Simulation summary

bare Mo(110), reaction Mo(NtBu)2(NMe2)2 → Mo(NtBu)2(NMe2)* + NMe2* (Mo(NtBu)2(NMe2)2 = bis(tert-butylimido)bis(dimethylamido)molybdenum) at a full inhibitor layer of trimethoxy(propyl)silane (bound by Si(nPr)(OMe)3 → SiC5H13O2* + CH2O* + ½ H2; 2.0 per nm²), 1.54 nm² cell, gas at 10 Pa / transition-state theory on optB88-vdW//r2SCAN+rVV10 (remark: not checked against measurements; a product has no bond to the surface, and might desorb; the inhibitors move aside, over an unknown barrier; with estimated vibrations) / log10 of the reverse rate constant in s⁻¹ (250 °C): 2.0
ZrO2 in the tetragonal P42/nmc phase with 6.25% silicon and 6.25% titanium substitution on the cation sublattice, zero stress, one Zr28Si2Ti2O64 special quasirandom structure (SQS) / LDA (remark: not checked against measurements; the cell is held, and may deform if free) / mean optical permittivity: 5.55
reaction intermediate of WOF4 + Al(CH3)3 → WO(CH3)F3 + Al(CH3)2F (ligand exchange, gas phase), in the singlet state, with the new bonds and those yet to be cleaved / ωB97X-V / W-F distance (bond that the reaction breaks): 2.01 Å / W-F Mayer bond order (bond that the reaction breaks): 0.55 / Al-C distance (bond that the reaction breaks): 2.09 Å / Al-C Mayer bond order (bond that the reaction breaks): 0.67 / W-C distance (bond that the reaction forms): 2.51 Å / W-C Mayer bond order (bond that the reaction forms): 0.43
pristine surface of amorphous InGaZnO4, Cl atom (bonded to Ti, and to In of the surface) of intact adsorbed TiCl4, coverage 0.86 × 10¹⁴ cm⁻² / HSE06 ΔSCF on r2SCAN+rVV10 geometries (remark: not checked against measurements; one small patch, and a learned potential made the glass) / core-level Cl 2p3/2 binding-energy shift (relative to Cl bonded to Ti in gaseous TiCl4): -1.25 eV
NO(a) → N(a) + O(a) dissociation step on the Al-terminated (001) facet of θ-CuAl2 / r2SCAN+rVV10//rev-vdW-DF2 (remark: the same calculation in rev-vdW-DF2 missed its lab check; the saddle has no imaginary mode on a rigid slab; the surface itself rearranges) / activation barrier from the adsorbed reactant: 0.22 eV
polar orthorhombic (Pca21) HfO2 with La on 3.12% of the cation sites, Sc on 3.12% of the cation sites and compensating vacancies on 1.56% of the O sites, stress-free, one quasi-random Hf30LaScO63 cell / LDA (remark: not checked against measurements) / lattice constant a: 5.191 Å / lattice constant b: 4.983 Å / lattice constant c: 5.020 Å
amorphous SiO2 surface bearing 4.1 OH groups per nm², reaction Ru(tmm)(CO)3 → Ru(tmm)(CO)2* + CO (Ru(tmm)(CO)3 = tricarbonyl(trimethylenemethane)ruthenium) at a full inhibitor layer of CF3COOH (bound by CF3COOH + OH* → C2O2F3* + H2O; 3.4 per nm²), A = 1.45 nm² per cell / r2SCAN+rVV10 (remark: not checked against measurements; an unconfirmed saddle; one patch of a glass that a learned potential made; the slab has a lower form) / transition-state energy (relative to the separated reactants): 1.64 eV / activation barrier (from the adsorbed state): 2.28 eV / shift of the transition-state energy by the inhibitor (inhibited less uninhibited surface, each at its best site): 0.61 eV
solid Ta(NtBu)(NMe2)3, disordered molecular solid treated as ordered, R-3 symmetry, primitive cell of 2 formula units, packing assumed from the corresponding niobium compound / PBE0-D4//rev-vdW-DF2 (remark: the same calculation in rev-vdW-DF2 missed its lab check on differences between like compounds; melting and decomposition are ignored; this method overstates metal-organics' vapor pressures, on average over tenfold) / log10 of the vapor pressure in Pa (25 °C): 2.5 / log10 of the vapor pressure in Pa (75 °C): 4.5 / log10 of the vapor pressure in Pa (125 °C): 6.0 / sublimation temperature at a vapor pressure of 1 Torr: 291 K
TaI5···SiCl3 pre-reaction complex for gas-phase abstraction leading to TaI4 + SiCl3I, calculated as a doublet / PW6B95-D3(BJ)//ωB97X-D3(BJ) (remark: not checked against measurements; strong spin-orbit coupling is left out) / enthalpy at 298 K relative to the separated reactants: -18.3 kJ/mol
nickel monosilicide [#62], iron atom occupying a nickel lattice site / GGA-PBEsol (remark: not checked against measurements) / formation energy relative to that of Fe's most stable site (extreme Ni-rich limit, where a native defect costs no energy): 0.00 eV / formation energy relative to that of Fe's most stable site (extreme Si-rich limit, where a native defect costs no energy): 0.00 eV / formation energy relative to that of Fe's most stable site (chemical potentials midway between their two extremes): 0.00 eV
wurtzite gallium nitride [#186], silver atom occupying a gallium lattice site, defect charge -2, conc. 1E20 cm-3, w/o free-carrier scattering, directional avg. / PBEsol (partly with r2SCAN force constants) + T-matrix and Boltzmann transport (remark: the same calculation in r2SCAN missed its lab check on dopants that give free carriers; the defect's scattering is probably a little low) / lattice thermal conductivity at 200 K: 124 W/(m K) / lattice thermal conductivity at 400 K: 70.9 W/(m K) / lattice thermal conductivity at 600 K: 52.3 W/(m K)
reaction 2 ZrCl4(s) = Zr2Cl8(g), chain structure, P2/c, Z = 2 (primitive cell) / rev-vdW-DF2 (remark: this method missed its lab check on differences between like compounds) / change in zero-point energy on sublimation: -3.5 kJ/mol